Calculated properties

bare p(2×2) reconstruction of Ge(100), dimers buckled, reaction Hf(NMe2)3* → Hf(NMe2)2* + NMe2* (further dissociation; following Hf(NMe2)4 → Hf(NMe2)3* + NMe2*; the grafted Hf is bonded to three Ge of the surface), 1.28 nm² surface cell
functional: r²SCAN+rVV10
length of the new N-Ge bond in the product: 1.95 Å